Relaxed structures from a DFT study of these cases:
- a regular Si-Si bond with added 2 F near the interface of SiO2 on relaxed Si0.25Ge0.75(001)
- a regular Si-Si bond near the interface of SiO2 on relaxed Si0.25Ge0.75(001)

They can include metastable forms and reference structures, such as a clean host or a free molecule. Learned potentials proposed many of the starting structures, and made any amorphous part.

A periodic cell (F2Ge70H4O72Si66), relaxed in r2SCAN:
214
Lattice="11.2212 0 0 0 11.2212 0 0.0683 0.5976 30.4881" pbc="T T T"
H 2.7 8.484 0.041
O 10.635 5.603 0.097
O 3.59 11.133 0.422
O 11.037 0.194 0.49
Ge 6.696 1.161 0.487
Ge 1.69 7.436 0.504
O 5.391 9.325 0.46
F 5.812 5.762 0.634
Si 0.913 1.37 0.74
F 2.903 3.03 0.703
Si 4.063 4.157 0.702
Si 7.142 6.71 0.763
Si 9.735 4.504 0.891
Si 10.009 10.233 0.909
Si 2.742 0.354 1.786
Si 5.967 8.501 1.757
Ge 5.678 2.896 1.92
Ge 2.868 5.833 1.918
Ge 0.11 8.587 2.018
Ge 8.319 0.171 2.055
Ge 11.119 3.003 2.056
Ge 8.489 5.744 2.386
Ge 4.355 7.266 3.236
Ge 4.171 1.566 3.329
Ge 1.599 10.013 3.312
Ge 1.431 4.413 3.366
Ge 7.042 9.884 3.418
Ge 9.733 1.608 3.476
Ge 7.008 4.231 3.518
Ge 9.937 7.265 3.538
Ge 0.046 0.14 4.731
Si 2.839 3.003 4.746
Si 2.945 8.608 4.723
Ge 5.557 0.102 4.754
Ge 5.587 5.76 4.771
Si 8.43 2.953 4.931
Ge 0.054 5.753 4.872
Si 8.49 8.621 4.859
Ge 1.444 1.594 6.127
Ge 1.52 7.22 6.143
Ge 7.01 1.515 6.187
Si 4.192 4.366 6.158
Si 9.836 4.359 6.223
Ge 7.069 7.166 6.156
Si 4.219 9.952 6.181
Si 9.876 9.995 6.181
Ge 2.838 0.151 7.553
Ge 0.027 2.968 7.573
Ge 5.602 2.974 7.554
Ge 2.853 5.768 7.577
Ge 8.455 5.759 7.595
Ge 0.051 8.598 7.56
Ge 5.637 8.585 7.556
Ge 8.473 11.361 7.581
Ge 4.21 1.581 9.003
Ge 9.847 1.573 9.01
Ge 7.047 4.338 9.004
Ge 1.442 4.359 8.998
Ge 4.237 7.191 8.999
Ge 9.842 7.199 9.001
Ge 1.455 9.975 9.016
Ge 7.061 9.959 8.996
Si 2.846 2.995 10.396
Si 8.473 2.972 10.392
Ge 11.221 5.74 10.402
Ge 5.616 5.752 10.401
Si 2.861 8.585 10.4
Si 8.442 8.592 10.391
Ge 0.025 11.372 10.431
Ge 5.641 11.38 10.401
Ge 1.467 1.614 11.801
Ge 7.083 1.6 11.793
Si 9.824 4.332 11.784
Si 4.21 4.364 11.776
Ge 1.452 7.156 11.761
Ge 7.039 7.186 11.775
Si 4.242 9.966 11.76
Si 9.806 9.96 11.75
Ge 11.182 8.542 13.093
Ge 11.245 3.011 13.222
Ge 5.656 3.052 13.166
Ge 2.822 5.715 13.209
Ge 8.427 5.726 13.152
Ge 5.592 8.575 13.19
Ge 2.909 11.391 13.156
Ge 8.482 11.368 13.189
Ge 1.39 9.963 14.418
Ge 4.339 1.61 14.587
Ge 9.841 1.605 14.639
Ge 9.836 7.09 14.56
Ge 4.138 7.19 14.632
Ge 7.083 9.924 14.582
Ge 1.447 4.344 14.736
Ge 6.997 4.46 14.687
Si 8.508 8.533 15.932
Si 2.664 8.6 15.914
Si 8.427 3.02 15.995
Ge 0.083 11.351 15.956
Ge 5.753 11.365 16.002
Si 2.886 2.878 16.057
Ge 11.24 5.819 16.142
Ge 5.557 5.921 16.142
Ge 3.766 10.373 17.035
Si 2.039 0.865 17.132
Si 10.308 9.517 17.114
Si 7.208 1.548 17.342
Si 0.836 7.842 17.251
Si 4.263 4.308 17.402
Si 7.052 7.394 17.416
Ge 9.899 4.214 17.499
H 10.918 3.171 17.985
O 8.402 0.891 18.296
O 7.734 6.283 18.38
O 6.474 8.553 18.445
O 3.292 5.088 18.521
H 3.964 10.017 18.505
Si 5.554 2.675 18.551
O 9.894 9.942 18.656
O 1.859 0.813 18.792
O 1.037 7.724 18.9
O 4.362 1.63 18.994
Si 8.881 5.528 19.228
Si 8.998 11.075 19.388
Si 2.921 1.601 19.73
O 0.881 5.247 19.672
Si 2.368 4.638 19.778
O 9.942 6.648 19.759
O 2.259 3.054 19.861
O 6.274 3.159 19.922
Si 6.637 9.144 19.947
Si 0.323 6.74 19.97
O 7.705 10.351 20.053
O 9.954 0.621 20.473
O 8.153 4.873 20.528
O 5.194 9.679 20.489
Si 6.73 4.256 20.998
O 7.107 7.966 20.979
O 5.552 5.363 21.072
O 3.183 1.003 21.192
O 2.956 5.132 21.188
O 3.987 7.493 21.321
O 0.656 7.228 21.47
Si 4.212 5.95 21.747
Si 4.423 8.99 21.749
Si 10.555 11.488 21.948
O 3.133 9.831 22.214
O 10.002 9.997 22.202
O 0.946 11.431 22.171
O 6.934 3.482 22.39
Si 2.553 11.343 22.379
Si 6.914 7.951 22.592
O 5.558 8.807 22.922
O 9.956 1.301 23.03
Si 0.49 6.952 23.051
O 6.804 6.447 23.158
O 10.942 5.552 23.302
O 8.175 8.555 23.337
O 4.188 5.782 23.357
Si 9.638 9.148 23.512
O 3.074 0.661 23.817
O 1.915 6.981 23.791
O 10.799 8.077 23.751
Si 6.613 3.019 23.898
O 5.28 2.116 23.967
Si 9.417 1.985 24.39
O 7.807 2.061 24.404
O 9.993 3.472 24.459
Si 3.183 6.314 24.515
Si 10.131 5.054 24.611
Si 7.105 5.885 24.653
Si 4.12 1.39 24.826
O 6.498 4.383 24.785
O 8.707 5.79 24.793
O 9.499 10.056 24.809
O 2.763 5.075 25.444
O 3.915 7.429 25.426
O 3.32 2.538 25.608
O 9.898 1.187 25.715
O 6.482 6.938 25.732
O 10.988 5.39 25.934
O 4.75 11.598 25.936
Si 10.183 10.845 26.002
O 0.562 10.547 26.062
Si 3.291 3.914 26.428
Si 5.164 7.61 26.439
O 5.251 9.183 26.828
O 4.731 4.288 27.062
Si 4.501 10.583 27.184
O 2.894 10.382 27.32
O 1.309 1.358 27.432
O 9.551 10.317 27.398
Si 1.405 10.974 27.388
Si 10.768 5.132 27.505
O 2.292 3.749 27.666
O 4.939 6.8 27.828
O 10.955 3.553 27.857
O 9.267 5.606 27.918
Si 1.127 2.772 28.18
Si 5.21 5.259 28.264
O 0.654 6.03 28.288
O 6.785 4.982 28.483
O 5.015 11.162 28.629
Si 10.329 9.756 28.703
O 0.628 10.358 28.676
O 10.491 8.155 28.759
Si 8.155 5.567 29.087
Si 0.267 7.076 29.47
O 4.368 4.944 29.594
O 1.272 2.528 29.742
O 7.851 7.052 29.747
H 7.487 2.342 29.766
O 9.484 10.234 29.991
O 8.707 4.568 30.26
Si 5.105 11.353 30.259

A periodic cell (F2Ge70H4O72Si66, charge +2), relaxed in r2SCAN:
214
Lattice="11.2212 0 0 0 11.2212 0 0.0683 0.5976 30.4881" pbc="T T T"
O 10.517 5.539 0.015
Si 7.25 6.762 0.222
O 11.138 0.418 0.333
F 5.655 6.44 0.263
Ge 1.565 7.421 0.32
Ge 6.623 1.093 0.447
O 3.493 11.167 0.442
Si 4.216 4.398 0.678
Si 10.097 10.434 0.734
Si 0.966 1.568 0.847
O 5.133 9.283 0.771
Si 9.615 4.495 0.864
Ge 5.638 2.892 1.848
Ge 2.675 5.831 1.828
Si 2.72 0.397 1.852
Ge 0.086 8.694 1.863
Ge 8.339 0.218 1.967
Ge 11.005 3.087 2.15
Ge 8.274 5.937 2.179
Si 5.567 8.703 2.221
Ge 4.127 1.644 3.345
Ge 4.124 7.177 3.339
Ge 1.522 10.042 3.295
Ge 1.358 4.438 3.411
Ge 6.923 4.359 3.425
Ge 9.85 7.365 3.367
Ge 9.646 1.628 3.504
Ge 7.079 10.015 3.461
Ge 11.204 0.165 4.737
Ge 5.533 0.215 4.793
Si 2.789 3.049 4.777
Ge 5.505 5.773 4.815
Ge 11.17 5.866 4.799
Si 8.463 8.649 4.85
Si 2.807 8.661 4.78
Si 8.345 3.051 4.878
Ge 1.387 1.619 6.129
Ge 7.019 7.213 6.146
Ge 6.971 1.624 6.21
Si 4.127 4.391 6.204
Si 9.777 4.429 6.173
Ge 1.399 7.268 6.171
Si 4.178 10 6.163
Si 9.826 10.025 6.192
Ge 11.187 3.024 7.545
Ge 2.792 0.188 7.561
Ge 8.428 0.196 7.572
Ge 5.54 3.021 7.606
Ge 2.771 5.812 7.583
Ge 8.407 5.796 7.59
Ge 5.589 8.632 7.553
Ge 11.197 8.646 7.608
Ge 4.166 1.599 9.028
Ge 9.813 1.613 9.002
Ge 1.385 4.385 9.002
Ge 7.014 4.378 9.02
Ge 4.187 7.227 8.991
Ge 9.786 7.223 9.023
Ge 1.418 10.006 9.031
Ge 7.019 10.005 8.991
Si 2.797 3.019 10.402
Si 8.438 2.996 10.396
Ge 5.574 5.792 10.403
Ge 11.179 5.764 10.417
Si 2.826 8.612 10.41
Si 8.393 8.626 10.396
Ge 5.605 11.403 10.421
Ge 11.212 11.414 10.435
Si 9.777 9.983 11.749
Ge 1.437 1.635 11.816
Ge 7.058 1.621 11.806
Si 9.793 4.344 11.792
Si 4.179 4.385 11.775
Ge 1.427 7.174 11.773
Ge 7.001 7.215 11.784
Si 4.212 9.98 11.773
Ge 8.395 5.741 13.146
Ge 11.154 8.563 13.098
Ge 11.217 3.026 13.235
Ge 5.628 3.073 13.173
Ge 2.803 5.729 13.222
Ge 5.561 8.59 13.207
Ge 2.884 11.406 13.164
Ge 8.461 11.382 13.2
Ge 1.375 9.971 14.428
Ge 4.323 1.615 14.594
Ge 9.817 7.088 14.554
Ge 7.067 9.926 14.59
Ge 9.83 1.608 14.652
Ge 1.433 4.345 14.744
Ge 6.984 4.476 14.694
Ge 4.133 7.19 14.655
Si 8.491 8.52 15.928
Si 2.653 8.603 15.918
Si 8.419 3.033 15.994
Ge 0.072 11.351 15.972
Ge 5.746 11.373 16.007
Si 2.871 2.874 16.064
Ge 11.224 5.817 16.138
Ge 5.563 5.925 16.171
Ge 3.766 10.367 17.043
Si 2.035 0.858 17.15
Si 10.301 9.492 17.092
Si 7.228 1.543 17.343
Si 0.831 7.828 17.253
Si 4.277 4.282 17.398
Ge 9.906 4.203 17.502
Si 7.075 7.384 17.467
H 10.938 3.152 17.94
O 8.457 0.88 18.243
O 7.769 6.268 18.415
O 3.335 5.063 18.532
O 6.525 8.547 18.499
H 3.983 9.996 18.506
Si 5.562 2.644 18.554
O 9.863 9.878 18.631
O 1.869 0.797 18.807
O 1.03 7.697 18.895
O 4.377 1.586 18.983
Si 8.907 5.491 19.263
Si 9.032 11.065 19.352
Si 2.948 1.568 19.746
O 0.931 5.212 19.665
Si 2.417 4.61 19.793
O 9.977 6.588 19.814
O 2.307 3.028 19.883
O 6.239 3.165 19.927
Si 0.362 6.696 19.982
Si 6.695 9.172 19.991
O 7.72 10.416 20.049
O 10.05 0.572 20.399
O 8.186 4.795 20.545
O 5.247 9.684 20.535
Si 6.73 4.245 21.004
O 5.634 5.433 21.043
O 7.226 8.04 21.045
O 3.216 0.965 21.205
O 3.026 5.105 21.194
O 4.01 7.494 21.29
O 0.751 7.156 21.476
Si 4.273 5.962 21.717
Si 4.462 8.968 21.768
Si 10.602 11.397 21.88
O 10.106 9.871 22.081
O 3.159 9.791 22.228
O 0.979 11.414 22.206
O 6.809 3.469 22.406
Si 2.59 11.304 22.395
Si 7.005 8.006 22.654
O 9.872 1.151 22.932
O 5.579 8.752 22.958
Si 0.59 6.887 23.057
O 6.997 6.476 23.178
O 4.297 5.803 23.331
O 11.154 5.444 23.363
O 8.196 8.723 23.45
Si 9.746 9.127 23.461
O 10.786 7.939 23.702
O 3.148 0.589 23.835
O 2.009 7.008 23.819
Si 6.588 3.02 23.934
O 9.756 3.45 24.071
Si 9.317 1.925 24.223
O 5.192 2.247 24.173
O 7.707 1.918 24.317
Si 10.196 4.904 24.541
Si 3.265 6.258 24.49
Si 7.295 5.893 24.662
O 9.917 10.118 24.693
O 6.694 4.39 24.821
O 8.903 5.837 24.836
Si 4.096 1.327 24.919
O 2.794 4.944 25.301
O 4.006 7.271 25.51
O 9.888 1.294 25.61
O 3.144 2.349 25.737
O 6.636 6.93 25.742
O 11.033 4.787 25.921
Si 10.349 11.003 25.926
O 4.771 11.535 26.027
O 0.735 10.965 26.15
Si 3.213 3.821 26.364
Si 5.291 7.506 26.458
O 5.312 9.074 26.891
O 4.673 4.143 26.997
O 9.658 10.356 27.249
Si 4.552 10.468 27.242
O 2.954 10.257 27.392
Si 10.731 4.785 27.49
Si 1.539 10.993 27.55
O 2.247 3.846 27.647
O 9.147 5.04 27.747
O 5.139 6.624 27.828
O 1.653 1.295 28.061
O 0.39 5.995 28.146
O 11.055 3.344 28.186
Si 5.199 5.058 28.2
Si 1.341 2.812 28.469
O 6.675 4.496 28.546
Si 10.314 9.776 28.598
O 0.674 10.16 28.644
O 10.262 8.166 28.779
O 5.032 10.972 28.751
Si 8.108 5.086 28.959
Si 0.066 7.03 29.345
O 7.849 6.635 29.383
O 4.291 4.903 29.569
H 7.329 2.202 29.655
O 9.547 10.49 29.824
O 1.67 2.956 30.052
O 8.705 4.317 30.273
H 2.742 8.949 30.33
F 7.485 8.903 30.426
Si 5.01 11.26 30.355

A periodic cell (F2Ge70H4O72Si66), relaxed in r2SCAN:
214
Lattice="11.2212 0 0 0 11.2212 0 0.0683 0.5976 30.4881" pbc="T T T"
H 2.689 8.4 0.048
O 10.514 5.612 0.12
O 3.583 11.085 0.445
Ge 6.678 1.096 0.498
F 3.046 3.029 0.451
Ge 1.657 7.384 0.53
O 5.325 9.221 0.457
F 8.484 8.151 0.572
O 11.143 0.192 0.676
Si 4.112 4.201 0.733
Si 0.972 1.41 0.794
Si 7.44 6.949 0.809
Si 9.699 4.456 0.924
Si 10.026 10.262 0.861
Si 2.775 0.356 1.814
Si 5.793 8.337 1.769
Ge 5.706 2.883 1.926
Ge 2.811 5.78 1.964
Ge 0.075 8.575 1.998
Ge 8.299 0.101 2.051
Ge 11.112 2.997 2.094
Ge 8.456 5.67 2.441
Ge 4.19 1.562 3.347
Ge 4.251 7.217 3.301
Ge 1.563 10.007 3.303
Ge 1.406 4.372 3.426
Ge 6.992 9.781 3.373
Ge 9.695 1.568 3.474
Ge 9.931 7.229 3.539
Ge 6.975 4.201 3.568
Ge 0.019 0.121 4.736
Si 2.883 8.607 4.749
Ge 5.57 11.28 4.742
Si 2.834 2.968 4.776
Ge 5.551 5.737 4.804
Si 8.468 8.582 4.849
Ge 0.04 5.744 4.905
Si 8.417 2.919 4.951
Ge 1.422 1.563 6.142
Ge 6.999 1.477 6.199
Si 4.17 4.34 6.191
Si 9.819 4.336 6.238
Ge 7.053 7.145 6.167
Ge 1.495 7.208 6.181
Si 4.202 9.94 6.181
Si 9.849 9.967 6.178
Ge 5.59 2.943 7.567
Ge 11.236 2.95 7.586
Ge 8.436 5.736 7.607
Ge 2.836 5.753 7.602
Ge 0.02 8.584 7.578
Ge 5.619 8.571 7.56
Ge 8.462 11.333 7.592
Ge 2.824 11.351 7.565
Ge 4.192 1.562 9.017
Ge 9.834 1.553 9.018
Ge 1.423 4.343 9.014
Ge 7.033 4.315 9.015
Ge 4.227 7.178 9.012
Ge 9.82 7.181 9.015
Ge 7.043 9.942 9.005
Ge 1.437 9.957 9.027
Si 2.834 2.982 10.408
Si 8.463 2.955 10.401
Ge 5.605 5.737 10.411
Ge 11.205 5.728 10.415
Si 2.848 8.571 10.41
Si 8.425 8.578 10.403
Ge 5.628 11.365 10.412
Ge 11.236 11.36 10.442
Ge 1.456 1.602 11.812
Ge 7.071 1.589 11.802
Si 9.812 4.318 11.794
Si 4.197 4.353 11.785
Ge 1.44 7.145 11.771
Ge 7.027 7.173 11.786
Si 9.793 9.949 11.758
Si 4.229 9.954 11.769
Ge 11.173 8.537 13.101
Ge 5.646 3.044 13.174
Ge 11.238 3.002 13.233
Ge 2.813 5.706 13.218
Ge 8.418 5.717 13.158
Ge 5.581 8.566 13.198
Ge 2.901 11.383 13.165
Ge 8.475 11.363 13.197
Ge 1.381 9.96 14.428
Ge 4.33 1.602 14.596
Ge 9.835 1.599 14.65
Ge 9.83 7.082 14.563
Ge 4.13 7.183 14.639
Ge 7.073 9.921 14.585
Ge 1.441 4.336 14.747
Ge 6.988 4.457 14.691
Si 8.507 8.533 15.925
Si 2.658 8.598 15.918
Si 8.421 3.023 15.997
Ge 0.08 11.35 15.971
Ge 5.746 11.361 16.011
Si 2.883 2.874 16.068
Ge 11.235 5.816 16.147
Ge 5.556 5.922 16.147
Ge 3.758 10.368 17.044
Si 10.304 9.511 17.116
Si 2.038 0.865 17.15
Si 7.208 1.548 17.341
Si 0.834 7.838 17.254
Si 4.266 4.307 17.407
Si 7.047 7.41 17.41
Ge 9.888 4.221 17.503
H 10.901 3.177 17.998
O 8.414 0.892 18.28
O 7.737 6.317 18.388
O 6.464 8.586 18.419
O 3.293 5.093 18.52
H 3.954 10.008 18.512
Si 5.562 2.677 18.559
O 9.883 9.929 18.658
O 1.868 0.819 18.813
O 1.043 7.724 18.902
O 4.372 1.63 19.002
Si 8.88 5.549 19.229
Si 9.003 11.081 19.38
Si 2.935 1.609 19.746
O 0.878 5.242 19.661
Si 2.369 4.647 19.778
O 9.949 6.656 19.769
O 2.277 3.063 19.877
O 6.285 3.162 19.929
Si 6.627 9.171 19.925
Si 0.331 6.738 19.972
O 7.699 10.375 20.047
O 9.974 0.632 20.448
O 8.15 4.894 20.526
O 5.188 9.7 20.482
O 7.1 7.978 20.935
Si 6.725 4.28 20.991
O 5.538 5.38 21.036
O 3.207 1.024 21.212
O 2.945 5.167 21.183
O 3.993 7.519 21.346
O 0.684 7.213 21.471
Si 4.214 5.967 21.741
Si 4.437 9.017 21.76
Si 10.576 11.495 21.924
O 10.074 9.976 22.132
O 3.156 9.862 22.246
O 0.965 11.479 22.189
O 6.923 3.536 22.398
Si 2.573 11.376 22.407
Si 6.937 7.964 22.548
O 5.597 8.834 22.909
O 9.921 1.282 22.998
O 6.822 6.455 23.104
Si 0.544 6.953 23.057
O 11.044 5.536 23.344
O 4.207 5.765 23.348
O 8.222 8.548 23.264
Si 9.682 9.143 23.445
O 10.828 8.069 23.736
O 3.097 0.699 23.844
O 1.97 7.022 23.794
Si 6.61 3.077 23.907
O 5.254 2.214 23.984
Si 9.403 1.99 24.356
O 7.794 2.097 24.391
O 10.007 3.467 24.41
Si 3.224 6.321 24.514
Si 10.165 5.042 24.607
Si 7.153 5.927 24.605
O 8.753 5.809 24.715
O 9.535 10.093 24.709
O 6.521 4.441 24.804
Si 4.135 1.443 24.854
O 3.984 7.426 25.411
O 2.774 5.097 25.452
O 9.887 1.198 25.682
O 3.306 2.549 25.674
O 6.579 7.032 25.651
O 0.611 10.613 25.948
Si 10.223 10.857 25.915
O 4.84 11.67 25.938
O 10.94 5.348 25.985
Si 5.256 7.653 26.384
Si 3.231 3.937 26.473
O 5.3 9.226 26.774
O 4.626 4.299 27.193
O 2.942 10.456 27.204
Si 4.553 10.621 27.153
O 9.617 10.256 27.285
Si 1.44 11 27.295
O 1.255 1.373 27.439
Si 10.695 5.128 27.559
O 2.176 3.791 27.666
O 5.108 6.824 27.764
O 10.873 3.552 27.937
O 9.204 5.613 27.994
Si 1.056 2.773 28.207
Si 5.269 5.3 28.278
O 0.563 6.069 28.318
O 6.792 4.775 28.414
Si 10.378 9.812 28.641
O 0.72 10.274 28.552
O 5.017 11.129 28.641
O 10.402 8.219 28.887
Si 8.077 5.414 29.14
Si 0.177 7.091 29.521
O 4.579 5.298 29.735
H 7.45 2.256 29.757
O 1.241 2.514 29.762
O 7.511 6.788 29.838
O 9.617 10.589 29.813
O 8.701 4.447 30.298
Si 5.089 11.276 30.279

A periodic cell (F2Ge70H4O72Si66), relaxed in r2SCAN:
214
Lattice="11.2212 0 0 0 11.2212 0 0.0683 0.5976 30.4881" pbc="T T T"
H 2.69 8.399 0.047
O 10.514 5.612 0.119
O 3.584 11.085 0.445
Ge 6.678 1.097 0.498
F 3.046 3.029 0.454
Ge 1.657 7.384 0.529
O 5.325 9.221 0.456
F 8.484 8.151 0.572
O 11.143 0.192 0.676
Si 4.112 4.201 0.734
Si 0.972 1.41 0.794
Si 7.44 6.949 0.808
Si 9.699 4.456 0.924
Si 10.026 10.263 0.861
Si 2.775 0.356 1.814
Si 5.793 8.337 1.769
Ge 5.706 2.884 1.926
Ge 2.811 5.781 1.963
Ge 0.076 8.575 1.998
Ge 8.3 0.101 2.051
Ge 11.113 2.997 2.095
Ge 8.456 5.67 2.441
Ge 4.19 1.562 3.347
Ge 4.251 7.217 3.301
Ge 1.564 10.007 3.303
Ge 1.406 4.372 3.425
Ge 6.992 9.781 3.373
Ge 9.696 1.568 3.474
Ge 9.931 7.229 3.539
Ge 6.976 4.201 3.568
Ge 0.019 0.121 4.736
Si 2.883 8.607 4.749
Ge 5.57 11.28 4.742
Si 2.834 2.968 4.776
Ge 5.551 5.737 4.804
Si 8.468 8.583 4.848
Ge 0.04 5.744 4.905
Si 8.417 2.919 4.951
Ge 1.422 1.563 6.142
Ge 7 1.478 6.198
Si 4.17 4.34 6.191
Si 9.819 4.336 6.238
Ge 7.053 7.145 6.167
Ge 1.495 7.208 6.18
Si 4.202 9.94 6.18
Si 9.849 9.967 6.178
Ge 5.59 2.943 7.567
Ge 11.236 2.95 7.585
Ge 8.436 5.736 7.607
Ge 2.836 5.753 7.602
Ge 0.02 8.584 7.577
Ge 5.619 8.571 7.559
Ge 8.463 11.333 7.592
Ge 2.824 11.351 7.565
Ge 4.192 1.562 9.017
Ge 9.834 1.553 9.018
Ge 1.423 4.343 9.014
Ge 7.033 4.315 9.015
Ge 4.227 7.178 9.012
Ge 9.82 7.181 9.015
Ge 7.043 9.942 9.005
Ge 1.438 9.957 9.027
Si 2.834 2.982 10.408
Si 8.463 2.955 10.401
Ge 5.605 5.737 10.411
Ge 11.205 5.728 10.415
Si 2.848 8.571 10.41
Si 8.425 8.578 10.402
Ge 5.628 11.365 10.412
Ge 11.236 11.36 10.441
Ge 1.456 1.602 11.812
Ge 7.071 1.589 11.802
Si 9.812 4.318 11.794
Si 4.197 4.353 11.785
Ge 1.44 7.145 11.771
Ge 7.027 7.173 11.785
Si 9.793 9.949 11.758
Si 4.229 9.954 11.769
Ge 11.173 8.536 13.101
Ge 5.646 3.044 13.174
Ge 11.238 3.002 13.233
Ge 2.813 5.706 13.218
Ge 8.418 5.717 13.158
Ge 5.581 8.566 13.197
Ge 2.901 11.383 13.165
Ge 8.475 11.362 13.197
Ge 1.381 9.96 14.428
Ge 4.33 1.602 14.596
Ge 9.835 1.599 14.65
Ge 9.83 7.082 14.563
Ge 4.13 7.183 14.639
Ge 7.073 9.921 14.585
Ge 1.441 4.336 14.747
Ge 6.988 4.457 14.691
Si 8.507 8.533 15.925
Si 2.658 8.598 15.918
Si 8.421 3.023 15.997
Ge 0.08 11.35 15.971
Ge 5.746 11.361 16.011
Si 2.883 2.874 16.068
Ge 11.235 5.816 16.147
Ge 5.556 5.922 16.147
Ge 3.758 10.368 17.044
Si 10.304 9.51 17.116
Si 2.038 0.864 17.15
Si 7.208 1.548 17.341
Si 0.834 7.838 17.254
Si 4.266 4.307 17.407
Si 7.047 7.41 17.411
Ge 9.888 4.221 17.503
H 10.9 3.177 17.998
O 8.414 0.892 18.28
O 7.737 6.318 18.388
O 6.464 8.586 18.419
O 3.294 5.093 18.52
H 3.954 10.008 18.512
Si 5.562 2.677 18.559
O 9.883 9.929 18.658
O 1.869 0.818 18.813
O 1.043 7.724 18.902
O 4.372 1.63 19.002
Si 8.88 5.549 19.229
Si 9.003 11.081 19.38
Si 2.936 1.608 19.745
O 0.878 5.242 19.661
Si 2.369 4.647 19.778
O 9.949 6.656 19.769
O 2.277 3.063 19.876
O 6.285 3.162 19.929
Si 6.627 9.171 19.925
Si 0.331 6.738 19.972
O 7.699 10.375 20.047
O 9.974 0.632 20.448
O 8.15 4.894 20.526
O 5.188 9.7 20.483
O 7.1 7.978 20.935
Si 6.725 4.28 20.992
O 5.539 5.38 21.036
O 3.207 1.024 21.212
O 2.945 5.166 21.183
O 3.992 7.518 21.345
O 0.684 7.212 21.471
Si 4.213 5.967 21.741
Si 4.437 9.017 21.759
Si 10.576 11.495 21.924
O 10.074 9.976 22.131
O 3.155 9.862 22.245
O 0.965 11.479 22.189
O 6.923 3.536 22.398
Si 2.573 11.376 22.406
Si 6.937 7.964 22.548
O 5.595 8.832 22.909
O 9.921 1.282 22.998
O 6.823 6.455 23.104
Si 0.544 6.953 23.057
O 11.045 5.536 23.344
O 4.207 5.766 23.348
O 8.221 8.551 23.265
Si 9.682 9.143 23.444
O 10.827 8.068 23.736
O 3.097 0.699 23.844
O 1.969 7.023 23.794
Si 6.61 3.077 23.907
O 5.254 2.215 23.984
Si 9.402 1.99 24.356
O 7.793 2.095 24.391
O 10.004 3.468 24.408
Si 3.224 6.321 24.514
Si 10.165 5.041 24.607
Si 7.154 5.927 24.605
O 8.753 5.811 24.716
O 9.536 10.094 24.709
O 6.522 4.441 24.804
Si 4.135 1.443 24.854
O 3.984 7.426 25.412
O 2.774 5.096 25.451
O 9.888 1.198 25.681
O 3.305 2.548 25.675
O 6.578 7.032 25.65
O 0.612 10.614 25.948
Si 10.223 10.857 25.915
O 4.84 11.669 25.938
O 10.94 5.346 25.985
Si 5.256 7.653 26.385
Si 3.231 3.937 26.473
O 5.3 9.226 26.775
O 4.626 4.299 27.192
O 2.943 10.457 27.204
Si 4.554 10.621 27.153
O 9.618 10.256 27.285
Si 1.441 11 27.295
O 1.255 1.373 27.44
Si 10.695 5.128 27.559
O 2.176 3.791 27.665
O 5.108 6.823 27.764
O 10.873 3.552 27.938
O 9.203 5.612 27.993
Si 1.057 2.773 28.208
Si 5.269 5.3 28.277
O 0.563 6.069 28.318
O 6.791 4.774 28.415
Si 10.378 9.812 28.64
O 0.72 10.273 28.552
O 5.017 11.129 28.641
O 10.401 8.219 28.887
Si 8.076 5.414 29.14
Si 0.177 7.092 29.52
O 4.577 5.296 29.735
H 7.451 2.256 29.757
O 1.243 2.515 29.762
O 7.511 6.787 29.838
O 9.617 10.589 29.812
O 8.701 4.447 30.298
Si 5.089 11.277 30.279
